Simulation summary

compound & space group & system & theory & remark & result \\
\hline
Y$_8$C$_3$NS$_4$ & R$\bar{3}$m & neutral $\mathrm{V_{S}}$ center (site 1 of 2), periodic cell with 32 atoms & SOGGA & - & density of states within about 0.4 eV of the Fermi level 0.237 states/eV per atom \\
Ti$_4$RuCoCu$_2$ & P4mm & - & PET-OMat-S (machine-learned potential) & - & bulk modulus 146 GPa \\
MnCu$_3$Fe$_2$Ge$_6$ & C2/m & - & GGA-PBEsol & - & density of states within about 0.4 eV of the Fermi level 0.618 states/eV per atom; spin polarisation near the Fermi level -3.96 %; largest spin moment on one atom 1.639 μB; energy of mixing from Mn2FeGe3 and Cu2FeGe3 in the Cmmm structure 6.212 meV/atom \\
TiCoAl & I4mm & (100) surface, 8.5 Å film & LDA & - & density of states within about 0.2 eV of the Fermi level 0.991 states/eV per atom \\
TiPd$_5$Si & P4/mmm & neutral $\mathrm{Ti_{Si}}$ center, 28-atom cell, chemical potentials of the pure elements & r²SCAN+SOC & doubtful: it includes the strain energy of another functional's geometry & defect formation energy 1.42 eV \\
Ta$_3$NbP$_4$ & Pmm2 & neutral $\mathrm{V_{P}}$ center (site 2 of 4), periodic cell with 32 atoms & r²SCAN+rVV10 & - & density of states within about 0.4 eV of the Fermi level 0.272 states/eV per atom \\
V$_3$Cr$_3$Mn$_2$ & Pmmm & $\mathrm{Sn_{Cr}}$ center (next to 2 Cr and 6 V), substitution level 1/12 & r²SCAN & - & lattice constant a 4.064 Å; lattice constant b 4.088 Å; lattice constant c 5.764 Å; mean distance from the doped site to its 8 nearest neighbours 2.608 Å; change in volume per atom 2.520 % \\
RuIr & Pmma & (001) surface plane, 4.7 Å thin film & HSE06 & doubtful & density of states within about 0.2 eV of the Fermi level 0.743 states/eV per atom \\